Calculations on a shorted capacitor of wurtzite Al0.67Sc0.33N (0001) on Mo(110) and under Al(111) (8 cation planes thick, ordered alloy with zigzag chains of the rarer cation, bcc Mo and fcc Al strained to fit the film, abrupt single-domain model, polarized toward the top interface, at the interface that the polarization points away from) with r²SCAN+rVV10 (remark: not checked against measurements) yield an areal number density of film Sc to electrode Mo contacts of 15.7 per nm², a d_min(Sc_film–Mo_electrode) of 2.74 angstrom and a ⟨d⟩ of Sc(film)–Mo(electrode) contacts of 3.28 angstrom.